Simulation summary

PBEsol on HSE06 geometries predicts that the B–vacancy complex (B(Al)–v(Al)) in aluminum nitride (charge 0, spin 3/2, about C1 symmetry, nucleus: Al with 4 N at 1.86 to 1.91 Å, 5.28 Å from the atom with the most spin) (remark: the isotropic part lacks core polarization) has an isotropic ²⁷Al hyperfine coupling a of -7.26 MHz and an axial ²⁷Al hyperfine coupling b (A∥ = a + 2b) of 0.30 MHz.